Simulation summary

Task: estimate the r2SCAN+rVV10 result for a surface Hf atom (bonded to 6 O, and to N of the adsorbate; 0.9 Å below the adsorbate-free surface's top heavy atom) beside the adsorbed product of the step O-H* + O-Hf(NEtMe)3* → (O)2Hf(NEtMe)2* + HNEtMe (earlier: Hf(NEtMe)4 binds at O-H and loses NEtMe as HNEtMe) on HfO2(001) (monoclinic, hydroxylated, bridging OH at 7.6 nm⁻²) (coverage 0.95 per nm²) (remark: the product may have lower forms).
Answer: smallest bonded Hf–O distance 2.00 Å, maximum Hf–O bond length 2.38 Å and hafnium–nitrogen bond distance to the adsorbate 2.35 Å